{"formula": "an As vacancy with added N near the interface of Al2O3 on Ga-terminated GaAs(001)", "case": "1.7 Å into the GaAs from interface 1, the upper cation-terminated (001) face of GaAs against Al2O3", "xc": "HISS", "remark": "one site in one model; includes a wider rearrangement of the stack; not checked against measurements", "nitrogen binding energy (positive when bound, relative to the free atom) for a charge-conserving reaction at q = -1 [eV]": 5.35}
{"formula": "a shorted capacitor of polar (Pca21) Hf0.5Zr0.5O2 (111) between Pt(111) electrodes", "case": "6 cation planes thick, ordered alloy, fcc Pt strained to fit the film, abrupt single-domain model, polarization counted from cubic fluorite, with W in place of all the outermost cations and 1 O added for each outermost cation at its top interface, at the bottom electrode", "xc": "PBEsol with a finer k-mesh on r2SCAN+rVV10 geometries", "remark": "the same calculation in r2SCAN+rVV10 missed its lab check; an electrode reconstructed; sensitive to spin; includes any change in the interface's bonding", "electron barrier with polarization pointing away from the electrode minus that with it pointing toward the electrode [eV]": -0.04}
{"formula": "Zn-S bond-breaking step in wet etching of ZnS (modeled by the Zn(OH)(H₂O)₂-SH cluster) by liquid water", "case": "+3 explicit H2O, pure H2O, hydrolysis", "xc": "LC-ωPBE-D3(BJ)/SMD//B3LYP-D4", "remark": "this method missed its lab check; includes the metal's uptake of water; the metal may hold too few waters", "ΔGRC relative to isolated reactants (T = 25 °C) [kJ mol⁻¹]": -8.2, "Gibbs energy of activation Δ‡G at 25 °C referenced to the separated reactants (Zn–O bond making, Zn–S bond breaking) [kJ mol⁻¹]": 59.4, "G_rel of the product complex (25 °C, reference: infinitely separated reactants) [kJ mol⁻¹]": 58.1}
{"formula": "wurtzite GaN", "case": "Mn(Ga)–Sc(Ga) pair, charge +1, spin 3/2, about Cs symmetry, nucleus: N with 1 Mn at 1.96 Å and 3 Ga at 1.97 to 1.98 Å, 1.96 Å from the atom with the most spin", "xc": "r2SCAN on HSE06 geometries", "remark": "in a test radical the isotropic part was over 25% off the all-electron value", "isotropic hyperfine parameter A_iso of ¹⁴N [MHz]": 8.91, "¹⁴N anisotropic hyperfine constant b (A∥ = a + 2b) [MHz]": 1.76}
{"formula": "the product complex of the gas-phase ligand exchange WCl5 + Al(C2H5)3 → W(C2H5)Cl4 + Al(C2H5)2Cl", "case": "doublet", "xc": "ωB97X-D3(BJ)", "S − ΣS(free reactants) at 298 K, 1 bar [J/(mol K)]": -195.0, "bond length d_W–H of the additional bond between the two reacting species [Å]": 2.34, "W-H MBO (additional reactant–reactant bond)": 0.13, "bond length d_Cl–Al of the additional bond between the two reacting species [Å]": 2.31, "Cl-Al MBO (additional reactant–reactant bond)": 0.60, "overall charge on the first reactant's atoms by Hirshfeld (stockholder) partitioning [e]": 0.00}
{"formula": "transition state of the gas-phase ligand exchange Pt(CH3)2(cod) + SiH2Cl2 → PtH(CH3)(cod) + SiHCl2CH3", "case": "singlet path, step 1 of 2; cod: 1,5-cyclooctadiene", "xc": "ωB97X-D3(BJ)", "d(Pt–C) for the bond broken by the reaction [Å]": 2.14, "Pt-C Mayer bond order (bond broken by the reaction)": 0.88, "d(Si–H) for the bond broken by the reaction [Å]": 1.56, "Si-H Mayer bond order (bond broken by the reaction)": 0.74, "r_Pt–H (bond formed during the reaction) [Å]": 1.82, "Pt-H Mayer bond order (bond formed by the reaction)": 0.21}
{"formula": "amorphous indium-zinc oxide (1:1 In:Zn)", "case": "Zn atom (bonded to 4 O at 1.97 to 2.15 Å), quenched structure 6, no defects", "xc": "LAK on r2SCAN geometries", "remark": "such values missed their lab check; a learned potential made the glass", "⁶⁷Zn quadrupolar coupling constant C_Q [MHz]": 22.1}
{"formula": "α-quartz GeO₂", "sg": "P3₁21, No. 152", "case": "N(O) center, spin state with total moment 1 μB for defect charge 0 and 0 μB for defect charge -1", "xc": "r²SCAN", "remark": "such energies were too low in their lab check", "vertical emission energy for radiative capture of an electron by the defect in charge state 0 [eV]": 0.50, "vertical defect-to-conduction-band transition energy, initial charge -1 [eV]": 2.65, "Eem for hole capture at q = -1 (vertical, if radiative) [eV]": 1.57, "E_abs for hole photoemission to the valence band from q = 0 (vertical) [eV]": 3.71}
{"formula": "the reaction Rh(acac)(cod)* → Rh(cyclo[CCH2CH2CHCHCH2CH2CH])(acac)* + H* on Rh(211) precovered with 7.9 NH per nm²", "case": "1.78 nm² cell, acac: acetylacetonate, cod: 1,5-cyclooctadiene", "xc": "rev-vdW-DF2", "remark": "this method missed its lab check on clean surfaces' barriers; the surface itself rearranges; the layer rearranges into a higher form than its reference, and a lower one may exist; any barrier to entering the layer is left out", "transition-state energy relative to the gas-phase reactant [eV]": -0.04}
{"formula": "amorphous gallium-zinc oxide (1:5 Ga:Zn)", "case": "Ga atom (bonded to 5 O; to 4 O without the defect; 3.93 Å from the defect) at interstitial H (charge +1; as a hydroxyl; nearest metals Zn at 2.3 Å, Zn at 2.4 Å, Zn at 2.4 Å, Ga at 2.6 Å and Zn at 3.1 Å)", "xc": "r²SCAN", "remark": "not checked against measurements; a learned potential made the glass; includes a lasting rearrangement of the glass; without the cell's charged background, about 0.2 eV higher per unit of positive charge; with the core hole its sign may differ", "initial-state Ga 1s core-level binding energy shift relative to the Ga average in the defect-free film [eV]": 0.19, "Ga 1s binding energy shift without final-state effects, relative to the same atom in the absence of the defect [eV]": 0.05}
{"formula": "(0001)-oriented α-Al₂O₃ with a hydroxylated surface (15.3 bridging OH sites/nm²)", "case": "band of the Al-O stretch of OH bonded to two Al and Hf (one mode per cell) at the reacting site after the step O-H* + HfI4 → O-HfI3* + HI, lateral cell size 1.4 nm²", "xc": "GGA-PBEsol", "remark": "not checked against measurements; the product may have lower forms; less sure, as it couples to atoms that were held", "integrated IR absorption intensity per cell, polarised along the surface normal [km/mol]": 35}
{"formula": "gaseous As(NH2)2", "case": "name: diamidoarsenic", "xc": "binary-encounter-Bethe (BEB) theory on G0W0 levels//ωB97X-D3(BJ)", "remark": "not checked against measurements", "Maxwell-averaged electron ionisation rate coefficient ⟨σv⟩ at Te = 2 eV [m³/s]": 7.2e-16, "Maxwell-averaged electron ionisation rate coefficient ⟨σv⟩ at Te = 3 eV [m³/s]": 3.9e-15, "Maxwell-averaged electron ionisation rate coefficient ⟨σv⟩ at Te = 5 eV [m³/s]": 1.9e-14, "Maxwell-averaged electron ionisation rate coefficient ⟨σv⟩ at Te = 10 eV [m³/s]": 8.2e-14}
{"formula": "aqueous [WOCl(OH)₃(H₂O)]⁻ + H⁺ + e⁻ → [WCl(OH)₄(H₂O)]⁻", "xc": "r2SCAN-D4/SMD//B3LYP-D4 with 12 explicit outer waters", "remark": "the method's mean absolute error on like measurements is 0.30 V", "E° vs SHE [V]": -0.95}
{"formula": "amorphous indium-gallium oxide (2:1 In:Ga)", "case": "In atom (with a share of the trapped electrons; neighbours O at 2.10, 2.13, 2.17 and 2.24 Å; nearest metal In at 2.99 Å; 2.02 Å from the defect) at an O vacancy (charge 0; the missing O was bonded to 3 In; nearest metals In at 1.7 Å, In at 2.0 Å, In at 2.2 Å, In at 3.2 Å and In at 3.3 Å)", "xc": "HSE06 on r2SCAN geometries", "remark": "such values missed their lab check, which had only other elements; a learned potential made the glass; the sign means little, as η is near 1", "QCC C_Q for In-115 [MHz]": -118, "η (EFG)": 0.76}
{"formula": "isolated Se atom on free-standing graphene containing a 21.8° tilt GB composed of five- and seven-membered rings", "xc": "HSE06-D3(BJ) on r2SCAN+rVV10 geometries", "remark": "r2SCAN+rVV10 missed the one such barrier measured; bonds of the sheet break open; partly strain, at r2SCAN+rVV10's lattice constant", "energy at the translocation transition state referenced to the gas-phase atom [eV]": 6.50}
{"formula": "O at an interstitial site in amorphous In-Ga-Zn oxide (In:Ga:Zn = 1:3:6 at. ratio)", "case": "averaged over sites", "xc": "HISS + transition-state theory with r2SCAN prefactors", "remark": "a learned potential made the glass; not checked against measurements; it may sooner change its charge at some sites; a lower hop is often missed", "log10 Γ for the lowest-barrier hop of the extra oxide ion, Γ in s⁻¹, q = -2, 100 °C": 1.4, "log10 Γ for the lowest-barrier hop of the extra oxide ion, Γ in s⁻¹, q = -2, 250 °C": 4.7, "log10 Γ for the lowest-barrier hop of the extra oxide ion, Γ in s⁻¹, q = -2, 400 °C": 6.5}
{"formula": "α-cristobalite SiO₂(101) surface with 4.9 single silanol groups per nm²", "case": "band of the bend of OH bonded to Si (the highest in wavenumber of 3 such; one mode per cell) at the reacting site after the step O-H* + RuCpEt(CO)2 → O-Ru(C5H5)(CO)2* + C2H6, lateral cell size 1.6 nm²", "xc": "rev-vdW-DF2", "remark": "such values missed their lab check in r2SCAN+rVV10; the product may have lower forms", "harmonic vibrational frequency [cm-1]": 1085}
{"formula": "TiN(001)/m-ZrO₂(010)/TiN(001) stack with 5.5 extra O atoms per nm²", "case": "Ti atom (bonded to 4 O at 1.75 to 2.09 Å and 2 N at 2.13 to 2.27 Å; bonded to the added O; 1.2 Å outside the electrode's outer plane) at interstitial O (2.5 Å into the monoclinic ZrO2(010) from the electrode's outer plane) in a stack", "xc": "PBEsol ΔSCF on r2SCAN geometries", "remark": "atoms' shifts narrowly missed their lab check; one small model of the interface; includes a wider rearrangement of the stack; atoms move off their sites", "Ti 2p3/2 CEBE (zero at EF, scale calibrated to one measured line) [eV]": 456.64, "Ti 2p XPS chemical shift from the mean line of the electrode interior in the defect-free stack [eV]": 1.15, "initial-state Ti 2p CLS vs. the mean electrode-interior line without the defect [eV]": 0.75, "core-hole relaxation part of the Ti 2p chemical shift with respect to the average line inside the electrode in the pristine structure [eV]": 0.40}
{"formula": "zinc-blende InP", "case": "P(In)–V(In) pair, charge 0, spin 1/2, about Cs symmetry, nucleus: P with 3 In at 2.51 to 2.53 Å, 3.92 Å from the atom with the most spin, mean of 2 alike", "xc": "DD-PBE0 on HSE06 geometries", "remark": "a lower, rearranged state exists", "N↑ − N↓ in the atom's Voronoi cell [electrons]": 0.029}
{"formula": "A-type La₂O₃", "case": "Si(La)–V(O) pair, charge +2, at a 6-fold site of O, C1 but nearly Cs symmetry, local vibrational mode: the 2nd highest of 4, mainly a stretch of O-Si", "xc": "PBEsol at r2SCAN's lattice", "remark": "its lab check passed, but had no case like this", "harmonic frequency [cm-1]": 826}
{"formula": "NF3 adsorbed on bare Cu2O(111)", "case": "coverage 0.81 per nm², intact", "xc": "r2SCAN+rVV10", "remark": "at best metastable, as a reacted form is lower in r2SCAN+rVV10", "shortest bond from adsorbate N to surface Cu [Å]": 1.92, "largest change in F-N bond length on adsorption [Å]": 0.006}
{"formula": "the reaction AlClI2* → AlI2* + Cl* on Al-terminated NiAl(100)", "xc": "RPBE//rev-vdW-DF2", "transition-state energy relative to the adsorbed reactant [eV]": 0.56, "transition-state energy relative to the gas-phase reactant [eV]": -1.49}
{"formula": "atomic H adsorbate on Si-terminated Mo₃Si(110) with a preadsorbed Si density of 14.8 per nm²", "case": "simulation cell of 1.35 nm² in the surface plane", "xc": "rev-vdW-DF2", "remark": "the surface itself rearranges; the layer has a lower arrangement that the search missed", "q_Bader(ads) [e]": -0.62, "ΔΦ (after minus before adsorption) [eV]": -0.16, "maximum harmonic vibrational wavenumber of the adsorbate [cm-1]": 2052}
{"formula": "atomic H adsorbed on Co/Si-terminated CoSi(100) precovered with 15.4 H per nm²", "case": "1.56 nm² cell", "xc": "rev-vdW-DF2", "q_Bader(ads) [e]": -0.29, "ΔΦ (after minus before adsorption) [eV]": 0.01, "maximum harmonic vibrational wavenumber of the adsorbate [cm-1]": 1678}